A Hf atom (in C12H33HfN4; bonded to 4 N, and to 2 O of the surface) of reacted Hf(NEtMe)4 (turned into C12H33HfN4 (with H from the slab, on O)) on amorphous HfO2 with 6.7 OH per nm² (coverage 0.42 per nm²) was studied in r2SCAN+rVV10 (remark: one small patch, and a learned potential made the glass; other products may be lower), where its distance from Hf to its nearest bonded N neighbour equals 2.07 angstrom, its largest bond length d(Hf–N) equals 2.59 angstrom, its minimum Hf–O bond distance to the substrate equals 2.14 angstrom, its Hf-O bond length to surface (max) equals 2.29 angstrom and its height relative to the topmost heavy atom of the surface before adsorption equals 1.2 angstrom.

Within DD-PBE0 on HSE06 geometries, a complex of a Ge-on-Al substitution and the N vacancy in AlN (charge -3, spin 1/2, about Cs symmetry, nucleus: Al with 4 N at 1.83 to 2.02 Å, 2.77 Å from the atom with the most spin) (remark: the isotropic part lacks core polarization) is found to have a ²⁷Al isotropic hyperfine coupling constant of -5.30 MHz and an axial part b of the aluminum-27 hyperfine interaction (A∥ = A_iso + 2b) of 0.13 MHz.

HCOOH* → COOH* + H* on ethylbenzene-precovered Ru(10-15) (1.8 molecules/nm²) (1.69 nm² cell, PhEt: ethylbenzene) was studied in harmonic transition-state theory on optB88-vdW//rev-vdW-DF2 (remark: the same calculation in rev-vdW-DF2 missed its lab check on clean surfaces' barriers; any barrier to entering the layer is left out; the saddle is mainly another motion than the bond's breaking), where its log₁₀ of the reaction probability per gas-surface collision at 300 °C, without blocking by the layer equals 0.0.

the reaction RhCp(CO)2* → Rh(CO)2* + (Cp)* on Rh(100) was studied in harmonic transition-state theory on optB88-vdW//rev-vdW-DF2 (remark: the same calculation in rev-vdW-DF2 missed its lab check on barriers; an adsorbate's ring lies on the surface, and has nearly left its metal), where its log10(kf/s⁻¹) at 200 °C equals 11.3, its log10(kf/s⁻¹) at 300 °C equals 11.6 and its log10(kf/s⁻¹) at 400 °C equals 11.9.

Within r²SCAN, interstitial H near the GeO2/Ge(110) interface (1.8 Å into the amorphous GeO2 from interface 2, bonded to 1 O at charge +1, bonded to 1 O at charge -1, Fermi level at the VBM of Ge, against H2 molecules) (remark: one site in one model; its depth differs with its charge; not checked against measurements) is found to have a formation energy, charge state +1 of 0.05 eV.

Within r2SCAN on r2SCAN+rVV10 geometries, a surface O atom (bonded to Zr, and to Zr of the adsorbate; 0.6 Å above the adsorbate-free surface's top heavy atom) beside the adsorbed product of the step (O)2Zr(NEtMe)2* + H2O → (O)2Zr(NEtMe)(OH)* + HNEtMe (earlier: Zr(NEtMe)4 binds at O-H and loses NEtMe as HNEtMe, then the grafted group loses NEtMe as HNEtMe to another O-H) on monoclinic ZrO2(-111) hydroxylated to 4.5 bridged OH groups/nm² (surface coverage 0.75 nm⁻²) (remark: the product may have lower forms) is found to have a ground-state Bader charge of O of -1.22 e and a final-state Bader charge of O, including the core-hole charge of -0.75 e.

the gas-phase formation of AlFI2 and HF from AlF2I and HI by protonolysis was studied in transition-state theory with Eckart tunneling on ωB97M-V//ωB97X-D3(BJ) (remark: this method missed its lab check on rates), where its log10(k∞/cm³ molecule⁻¹ s⁻¹) at 100 °C equals -14.9, its log10(k∞/cm³ molecule⁻¹ s⁻¹) at 200 °C equals -14.0, its log10(k∞/cm³ molecule⁻¹ s⁻¹) at 300 °C equals -13.7 and its log10(k∞/cm³ molecule⁻¹ s⁻¹) at 400 °C equals -13.5.

Within rev-vdW-DF2//r2SCAN+rVV10, the reaction O-Ni(acac)* + N2H4 → O-Ni(NHNH2)* + Hacac (co-reactant's ligand exchange; following O-H* + Ni(acac)2 → O-Ni(acac)* + Hacac; the grafted Ni is bonded to one O and one OH of the surface) on α-cristobalite SiO2(101) with single silanols (one OH per surface Si) at 4.9 per nm² (lateral cell area of 1.63 nm²) (remark: not checked against measurements) is found to have an energy of adsorption before reaction, with negative values for bound states of -1.90 eV, an energy change on going from the separated reactants to the separated products of 0.30 eV, a reaction energy at the most stable site found, from separated reactants to separated products of 0.16 eV, an energy of reaction from isolated reactants to adsorbed products, before any product desorbs of -0.81 eV and an energy of desorption of the gaseous product of 1.11 eV.

Within DD-PBE0 on HSE06 geometries, a complex of an Al-on-Ga substitution and a Cd-on-Ga substitution in GaN (net charge 0, electron spin 1/2, roughly Cs local symmetry) is found to have a total spin population on the Al atoms of 0.00 electrons, a total spin population on the Cd atoms of 0.04 electrons, a total spin population on the Ga atoms of -0.02 electrons and a total spin population on the N atoms of 0.98 electrons.

Within B2GP-PLYP-D3(BJ)//ωB97X-D3(BJ), the gas-phase ion-pair formation e⁻ + BMe2(dmae) → BMe(dmae)⁺ + CH3⁻ + e⁻ (dmae: 2-dimethylaminoethoxo) (remark: not checked against measurements) is found to have a 0 K thermochemical threshold energy of 7.71 eV.

Ir in an interstitial position in 4H-SiC (4H polytype, charge 0, spin 1/2, about C1 symmetry, nucleus: Si with 4 C at 1.77 to 1.89 Å, 1.77 Å from the atom with the most spin) was studied in DD-PBE0 on HSE06 geometries (remark: the isotropic part lacks core polarization), where its isotropic hyperfine interaction with the ²⁹Si nucleus equals -23.9 MHz and its A_dip(²⁹Si) (A∥ = A_iso + 2A_dip) equals -2.83 MHz.

Within HSE06 on r2SCAN+rVV10 geometries, antipolar orthorhombic (Pbca) Hf0.5Zr0.5O2 with Lu on 6.25% of the cation sites and compensating vacancies on 1.56% of the O sites (clamped to the polar phase's (111) plane at -2% biaxial strain, in its own lowest orientation, one quasi-random Hf15Zr15Lu2O63 cell) (remark: not checked against measurements) is found to have a computed VBM–CBM gap (counting any defect levels) of 4.9 eV.

the aqueous cleavage of the Si-C bond of Si(OH)F2-CH2SiH3 (a cluster model of SiC or SiCO) by two HF (3 further explicit waters, etchant at 1 mol/L, its parts already together, associative path) was studied in ωB97M-V/C-PCM//B3LYP-D4 (remark: this method missed its lab check), where its Gibbs free energy change from the separated reactants to the product complex at 25 °C equals -79.1 kJ/mol.

Within transition-state theory on RPBE with r2SCAN+rVV10's prefactor, a single Pt adatom at a triangular-microfacet step edge (B step) on the (111) face of Ir (remark: the same calculation in r2SCAN+rVV10 missed its lab check on barriers) is found to have a Γ_edge per path for hops along the step foot at 25 °C of 0.17 s⁻¹, a Γ_edge per path for hops along the step foot at 100 °C of 66 s⁻¹, a Γ_edge per path for hops along the step foot at 250 °C of 61000 s⁻¹ and a Γ_edge per path for hops along the step foot at 400 °C of 2.7e+06 s⁻¹.

A Se-on-O substitution in monoclinic Ga2O3 (charge +3, spin 1/2, on the O site with 3 Ga at a mean 1.91 Å, about C1 symmetry, nucleus: Ga with 5 O at 1.89 to 2.03 Å and 1 Se at 2.63 Å, 2.63 Å from the atom with the most spin) was studied in PBEsol on HSE06 geometries (remark: this charge is never the stable one), where its e²qQ/h for ⁶⁹Ga equals -9.92 MHz and its N↑ − N↓ in the atom's Voronoi cell equals 0.024 electrons.

Within optB88-vdW//rev-vdW-DF2, SiHCl3(ads) → SiHCl2(ads) + Cl(ads) on Si-terminated RhSi(011), MnP structure with axes b < a < c, at an F precoverage of 10.1 nm⁻² (lateral cell area: 1.58 nm²) (remark: the same calculation in rev-vdW-DF2 missed its lab check on clean surfaces' barriers; the layer has a lower arrangement that the search missed; the surface itself rearranges; counts from the reactant's rearranged layer; the top may be too high, as its layer is in a higher form than the reactant's; may include a further rebuilding of the surface) is found to have a TS energy vs. gas-phase reactant of 1.38 eV.